DFT results

With r2SCAN meta-GGA, we obtain for Rh self-diffusion along the coincidence interface of Rh(111) with bcc Ta(110) (matched at 6:5 surface cells, rotated by 19.5°, Ta strained by -0.4% and -2.4%) (remark: this method missed its lab check; an idealized interface; metastable, as the host can rebuild around the defect; the defect probably lies lower away from the interface) a formation energy of the Rh self-interstitial of 3.91 eV.